First-principles data

crystal; symmetry; system; theory; remark; electron affinity χ [eV]; experimental value
rhombohedral Ag2ClBr; R-3m, no. 166; (11-20) facet, 8.1 Å thick film; PBE; -; 4.63; -
trigonal GaAl2P3; P3m1, no. 156; (11-20) facet, 7.7 Å thick film; WC; -; 4.40; -
TiO2; -; thin (101)-oriented layer, thickness ~10 Å, S replacing the outermost O atoms; LDA; -; 5.80; -
trigonal SrAl2Si2; P-3m1, no. 164; (10-11) facet, 6.5 Å thick film; r²SCAN; -; 3.39; -
rhombohedral C3Si; R3m, no. 160; (11-20) facet, 8.5 Å thick film; r²SCAN; -; 4.97; -
AgCl; -; thin (001)-oriented layer, thickness ~11 Å, Li replacing the outermost Ag atoms; LDA; -; 3.79; -
zinc blende AlN; -; (110) facet, 15.5 Å thick film; PBEsol; -; 2.99; AlN (wurtzite, P63mc): electron affinity = 1.9 eV (298 K)
monoclinic AlGaO3; C2/m, no. 12; (100) facet, 11.8 Å thick film; PBEsol; -; 3.93; -
marcasite-type OsP2; Pnnm; (010) surface, 14.7 Å film; r²SCAN; -; 4.84; -
rhombohedral SnZnSeTe; R3m, no. 160; (11-20) facet, 6.1 Å thick film; PBE; -; 4.16; -
orthorhombic Cd3S2Se; Imm2, no. 44; (010) facet, 18.8 Å thick film; PBEsol; -; 4.71; -
trigonal WSSe; P-3m1, no. 164; 2D slab, 4-layer slab; HSE06; -; 3.46; -
delafossite CuInO2; R-3m; (11-20) surface, 8.4 Å film; r²SCAN; -; 4.02; -
orthorhombic Bi2Se3; Pnma, no. 62; (100) facet, 17.5 Å thick film; PBE; -; 4.37; -
W2MoS6; -; neutral S vacancy (V(S)) (next to 2 Mo and 1 W) in a sheet, 27 atoms per supercell; revPBE; -; 4.60; -
rhombohedral YAlO3; R-3c, no. 167; (11-20) facet, 10.6 Å thick film; HSE06@PBE; -; 2.12; -
Sb4Te3Se3; Cm; (010) surface, 4.1 Å film; PBE; -; 3.28; -
zinc blende GaN; -; (110) facet, 15.9 Å thick film; HSE06@PBE; -; 3.82; GaN (P63mc): electron affinity = 4 eV
trigonal Sc2InAl3N6; P31m, no. 157; (10-10) facet, 14.8 Å thick film; PBEsol; -; 2.19; -
GeSb2Te4; -; 2D slab; LDA; doubtful; 4.96; -
2H-GaP; -; (11-20) facet, 7.7 Å thick film; WC; -; 3.89; GaP (zincblende, F-43m): electron affinity = 3.65 eV (300 K)
WMoO6; Pmc21; sheet, 3 layers; PBE; doubtful; 8.53; -
rhombohedral MgScAlO4; R3m, no. 160; (11-20) facet, 8.1 Å thick film; PBEsol; -; 2.03; -
hexagonal PbBr2; P6_3mc, no. 186; 2D slab, 2-layer slab; LDA; -; 4.70; -
trigonal GeSi5; P3m1, no. 156; (11-20) facet, 7.8 Å layer with hydrogen surface passivation; PBE0@PBE; -; 2.92; -
ε-GaSe; -; 2D slab, 1L; MS2; -; 3.58; GaSe (phase not stated): electron affinity = 3.35 eV
quartz (SiO2); P3_221, no. 154; (0001) facet, 5.5 Å thick film; LDA; -; 4.64; SiO2 (amorphous): electron affinity = 0.9 eV (298 K)
LiMgN; P42/mmc; (101) surface, 11.5 Å film; PBEsol; -; 2.00; -
orthorhombic MgCdHg3S5; Imm2, no. 44; (100) facet, 6.2 Å thick film; r²SCAN; -; 4.47; -
tetragonal Ga2AlSb3; I-4m2, no. 119; (100) facet, 4.4 Å thick film; r²SCAN; -; 3.91; -
laurite (RuS2); -; (001) facet, 5.6 Å thick film; PBEsol; -; 4.24; -
Ca4P2O; I4/mmm; (100) surface, 9.0 Å film; PBEsol0; -; 1.58; -